First-principles data

With PBEsol+DMFT, we obtain for Y2Mo2O7 pyrochlore a largest long-lived d-shell local moment in the paramagnetic state of 1.673 μB and a maximum instantaneous local moment of a d shell of 2.146 μB.
Calculations on Mn2Fe3Ni2 in C2/m with PBEsol+DMFT (remark: not the ground state) yield a largest long-lived d-shell local moment in the paramagnetic state of 0.910 μB, a maximum instantaneous local moment of a d shell of 2.256 μB and a quasiparticle mass enhancement factor m*/m_b of 1.923.
Calculations on a neutral fluorine vacancy in MnS2O6F2 in P-3, No. 147 (33-atom simulation cell) with PBEsol+DMFT yield a largest long-lived d-shell local moment in the paramagnetic state of 4.793 μB and a maximum instantaneous local moment of a d shell of 4.816 μB.
With PBEsol+DMFT, we obtain for a Ta2RuFe3(10-10) slab in P63/mmc, No. 194 (film thickness 4.1 Å) a largest long-lived d-shell local moment in the paramagnetic state of 2.131 μB and a maximum instantaneous local moment of a d shell of 2.534 μB.
Calculations on rhodium-site silver in Ca2Rh3Pt in R-3m, No. 166 (substituted fraction x = 1/12) with PBEsol+DMFT yield a largest long-lived d-shell local moment in the paramagnetic state of 0.104 μB and a maximum instantaneous local moment of a d shell of 1.170 μB.
With PBEsol+DMFT, we obtain for Sn substituting for Ni in MgNi2O4 in Cmcm (1 in 12) a largest long-lived d-shell local moment in the paramagnetic state of 1.507 μB and a maximum instantaneous local moment of a d shell of 1.697 μB.
Calculations on a film, in (010) orientation, of TiPt2 (~8 Å thick, outermost Pt replaced by Pd) with PBEsol+DMFT yield a largest long-lived d-shell local moment in the paramagnetic state of 0.388 μB, a maximum instantaneous local moment of a d shell of 1.640 μB and a quasiparticle mass enhancement factor m*/m_b of 1.222.
With PBEsol+DMFT, we obtain for a neutral strontium self-interstitial in SrCaMo2O8 in I-4m2, No. 119 (36-atom simulation cell) a largest long-lived d-shell local moment in the paramagnetic state of 0.841 μB and a maximum instantaneous local moment of a d shell of 1.653 μB.
With PBEsol+DMFT, we obtain for MnRh4NiGa2 in P4/mmm, No. 123 a largest long-lived d-shell local moment in the paramagnetic state of 3.894 μB and a maximum instantaneous local moment of a d shell of 4.014 μB.
Calculations on MnNiSn in P63/mmc, No. 194 with PBEsol+DMFT yield a largest long-lived d-shell local moment in the paramagnetic state of 3.410 μB and a maximum instantaneous local moment of a d shell of 3.577 μB.
With PBEsol+DMFT, we obtain for MnCo3Ga4 in P4/mmm, No. 123 a largest long-lived d-shell local moment in the paramagnetic state of 2.558 μB and a maximum instantaneous local moment of a d shell of 2.993 μB.
With PBEsol+DMFT, we obtain for RhCo2Ni3Al6 in Amm2, No. 38 a largest long-lived d-shell local moment in the paramagnetic state of 0.206 μB and a maximum instantaneous local moment of a d shell of 1.334 μB.
Calculations on a SmCo2Ge2(101) slab in I4/mmm, No. 139 (film thickness 3.7 Å) with PBEsol+DMFT yield a largest long-lived d-shell local moment in the paramagnetic state of 0.393 μB, a maximum instantaneous local moment of a d shell of 1.456 μB and a quasiparticle mass enhancement factor m*/m_b of 1.476.
With PBEsol+DMFT, we obtain for HfZrVSe6 in R3, No. 146 a largest long-lived d-shell local moment in the paramagnetic state of 1.301 μB, a maximum instantaneous local moment of a d shell of 2.071 μB and a quasiparticle mass enhancement factor m*/m_b of 2.099.
Calculations on Y2IrRh in P4/mmm, No. 123 with PBEsol+DMFT yield a largest long-lived d-shell local moment in the paramagnetic state of 0.090 μB and a maximum instantaneous local moment of a d shell of 1.181 μB.
Calculations on GdFe2B2 in I4/mmm, No. 139 with PBEsol+DMFT yield a largest long-lived d-shell local moment in the paramagnetic state of 0.444 μB and a maximum instantaneous local moment of a d shell of 1.742 μB.
Calculations on a TaVWSi6(010) slab in Fmm2, No. 42 (film thickness 4.0 Å) with PBEsol+DMFT yield a largest long-lived d-shell local moment in the paramagnetic state of 0.568 μB, a maximum instantaneous local moment of a d shell of 1.945 μB and a quasiparticle mass enhancement factor m*/m_b of 1.118.
With PBEsol+DMFT, we obtain for an Y2Pd6B(0001) slab in R-3m, No. 166 (film thickness 9.3 Å) a largest long-lived d-shell local moment in the paramagnetic state of 0.020 μB, a maximum instantaneous local moment of a d shell of 0.736 μB and a quasiparticle mass enhancement factor m*/m_b of 1.009.
Calculations on RhCo4 in R-3m, No. 166 with PBEsol+DMFT yield a largest long-lived d-shell local moment in the paramagnetic state of 0.755 μB, a maximum instantaneous local moment of a d shell of 1.625 μB and a quasiparticle mass enhancement factor m*/m_b of 2.081.
With PBEsol+DMFT, we obtain for MnAl in P4/mmm a largest long-lived d-shell local moment in the paramagnetic state of 2.253 μB and a maximum instantaneous local moment of a d shell of 2.751 μB.
Calculations on Hf3Co2Ni4Si6 in C2/m, No. 12 with PBEsol+DMFT yield a largest long-lived d-shell local moment in the paramagnetic state of 0.355 μB and a maximum instantaneous local moment of a d shell of 1.372 μB.
Calculations on a Ti2V3Si4(100) slab in P21/c, No. 14 (film thickness 12.1 Å) with PBEsol+DMFT yield a largest long-lived d-shell local moment in the paramagnetic state of 0.299 μB, a maximum instantaneous local moment of a d shell of 1.877 μB and a quasiparticle mass enhancement factor m*/m_b of 1.252.
Calculations on a Cs2SrMnBr6(10-10) slab in P-3m1, No. 164 (film thickness 13.3 Å) with PBEsol+DMFT yield a largest long-lived d-shell local moment in the paramagnetic state of 4.878 μB and a maximum instantaneous local moment of a d shell of 4.890 μB.
With PBEsol+DMFT, we obtain for Cr2PtRh5 in P4/mmm, No. 123 (far configuration) a largest long-lived d-shell local moment in the paramagnetic state of 2.177 μB and a maximum instantaneous local moment of a d shell of 2.922 μB.